First-principles data

Formula & System & Functional & Remark & Result \\
\hline
interstitial O near the a-Al$_2$O$_3$/a-In$_3$GaZn$_2$O$_8$ interface & 2.8 Å from interface 1 on the amorphous In$_3$GaZn$_2$O$_8$ side, bonds to 1 In, 1 O, 1 Zn in charge state +2 and to 1 Al, 2 In, 1 Zn in charge state -2 & HSE06 & one site in one model; its depth differs with its charge & total spin magnetization in charge state -1 1 μB; minimum bond length at the O atom (O–Al bond), charge state -1 1.972 Å; net atomic charge on the O atom from IAO population analysis, charge state -1 -0.54 e; largest Hirshfeld atomic magnetic moment, on O, in charge state -1 0.83 μB \\
zinc substituting for hafnium near the interface of amorphous HfO$_2$ on amorphous In$_3$GaZn$_2$O$_8$ & 2.0 Å from interface 1 in a-HfO$_2$, coordinated by 8 O & HSE06 & one site in one model & total spin magnetization in charge state 0 0.00 μB; minimum bond length at the Zn atom (Zn–O bond), charge state 0 1.901 Å; net atomic charge on the Zn atom from IAO population analysis, charge state 0 1.51 e \\
O vacancy near the interface of SiO2 on Si3N4 (model 2) & 2.2 Å from interface 1 in a-SiO$_2$, coordinated by 2 Si & HSE06 & one site in one model & total spin magnetization in charge state +1 1 μB; shortest Si···Si separation across the vacancy, charge state +1 3.63 Å; largest Hirshfeld atomic magnetic moment, on Si, in charge state +1 0.60 μB \\
an O vacancy with 2 N in place of 2 O beside it near the interface of amorphous HfO2 on amorphous In2O3 & 1.0 Å into the amorphous HfO2 from interface 1 & HSE06 & one site in one model; involves a charge at which two N have bonded as N2 or its anion & total spin magnetization in charge state +4 0.00 μB \\
O vacancy near the interface of amorphous Al$_2$O$_3$ on bixbyite In$_2$O$_3$(001) & 3.0 Å from interface 1 in a-Al$_2$O$_3$, coordinated by 3 Al & HSE06 & one site in one model & total spin magnetization in charge state +2 0.00 μB; shortest Al···Al separation across the vacancy, charge state +2 3.04 Å \\
substitutional Si on the C site near the interface of nitrided SiO$_2$ on 4H-SiC(11$\bar{2}$0) & in 4H-SiC, 2.1 Å from interface 2, site coordinated by 4 Si & HSE06 & one site in one model & total spin magnetization in charge state +2 0.00 μB; minimum bond length at the Si atom (Si–O bond), charge state +2 1.979 Å; net atomic charge on the Si atom from IAO population analysis, charge state +2 0.19 e \\
V_N–F pair near the SiO$_2$/GaN(1$\bar{1}$00) heterointerface & 0.5 Å deep in GaN, measured from interface 1 & HSE06 & one site in one model & total spin magnetization in charge state +1 1 μB; minimum bond length at the F atom (F–Si bond), charge state +1 1.693 Å; net atomic charge on the F atom from IAO population analysis, charge state +1 -0.46 e; largest Hirshfeld atomic magnetic moment, on Ga, in charge state +1 0.28 μB \\
near-interface As vacancy in Al$_2$O$_3$/In$_{0.5}$Ga$_{0.5}$As(110) & site 5.0 Å inside In$_{0.5}$Ga$_{0.5}$As from interface 1, where the upper (110) face of In$_{0.5}$Ga$_{0.5}$As meets Al$_2$O$_3$, with 2 Ga and 2 In nearest neighbours & HSE06 & one site in one model & total spin magnetization in charge state -1 0.00 μB; shortest distance between neighboring atoms across the vacancy, Ga-In, charge state -1 2.92 Å \\
one B atom on free-standing monolayer h-BN with a four-atom hole (one B and its three neighbours) & permeation TS & HSE06-D3(BJ) on r²SCAN+rVV10 geometries & bonds of the sheet break open; changing places with one of the sheet's atoms may be far easier & net spin magnetic moment μ$_s$ 1 μB; computed band gap at Γ for a periodic sheet of 68 atoms 2.24 eV \\
vacant Si site near the interface of Al$_2$O$_3$ on 4H-SiC(0001) & site bound to 4 C in 4H-SiC, 4.0 Å from interface 2, where its (000$\bar{1}$) carbon face meets Al$_2$O$_3$ & HSE06 & one site in one model; involves a charge that breaks a bond of the interface's own; a broken-symmetry spin state & total spin magnetization in charge state -1 1 μB; shortest C···C separation across the vacancy, charge state -1 3.44 Å; largest Hirshfeld atomic magnetic moment, on C, in charge state -1 0.58 μB \\
N on O's site near the interface of SiO2 on Si(001) & 0.5 Å from interface 2 in a-SiO$_2$, coordinated by 2 Si & HSE06 & one site in one model & total spin magnetization in charge state -1 0.00 μB; minimum bond length at the N atom (N–Si bond), charge state -1 1.631 Å; net atomic charge on the N atom from IAO population analysis, charge state -1 -1.18 e \\
interstitial H near the interface of amorphous La2O3 on amorphous SiO2 & 5.5 Å into the amorphous La2O3 from interface 1, bonded to 1 La + 1 O at charge +2, bonded to 4 La at charge -1 & HSE06 & one site in one model; its depth differs with its charge & total spin magnetization in charge state -1 0.00 μB; minimum bond length at the H atom (H–La bond), charge state -1 2.425 Å; net atomic charge on the H atom from IAO population analysis, charge state -1 -0.29 e \\
oxygen vacancy (V_O) in the vicinity of the Al$_2$O$_3$/Si(001) interface & 2.3 Å into amorphous Al$_2$O$_3$ from interface 2, the lower (001) face of Si against Al$_2$O$_3$, site bonded to 3 Al & HSE06 & one site in one model & total spin magnetization in charge state 0 0.00 μB; shortest Al···Al separation across the vacancy, charge state 0 2.57 Å \\
W_Hf near the interface of monolayer WS$_2$ capped with amorphous HfO$_2$ & 5.7 Å from interface 1 in a-HfO$_2$, coordinated by 6 O & HSE06+D3(BJ) & one site in one model & total spin magnetization in charge state +2 0.00 μB; minimum bond length at the W atom (W–O bond), charge state +2 1.759 Å; net atomic charge on the W atom from IAO population analysis, charge state +2 2.05 e \\
an O vacancy near the interface of amorphous Al2O3 on SnO(001) & 2.8 Å into the SnO from interface 2, at a site bonded to 4 Sn & HSE06+D3(BJ) & one site in one model & total spin magnetization in charge state +1 1 μB; shortest Sn···Sn separation across the vacancy, charge state +1 3.41 Å; largest Hirshfeld atomic magnetic moment, on Sn, in charge state +1 0.26 μB \\
O vacancy plus added NH near the interface between amorphous HfO$_2$ and the amorphous SiO$_2$ beneath it & 0.3 Å deep in a-HfO$_2$, measured from interface 1 & HSE06 & one site in one model & total spin magnetization in charge state -1 1 μB; largest Hirshfeld atomic magnetic moment, on Hf, in charge state -1 0.32 μB \\